DFT results

| crystal | space group | functional | Na-induced volumetric strain with respect to the empty framework [%] | average potential vs. Na metal for complete Na removal [V] | mean binding energy of sodium in the compound [eV atom⁻¹] | decomposition energy after full sodium extraction (negative if stable) [meV atom⁻¹] | voltage averaged over the extraction of all sodium [V] |
|---|---|---|---|---|---|---|---|
| Na3LaMn3O3(AsO4)3 | P63/m | r²SCAN+U | 10.6 | 4.58 | 4.58 | 128 | 4.58 |